Q: What does r²SCAN give for the (101) facet of ZrHg (No. 123)?
A: The WF is 4.23 eV.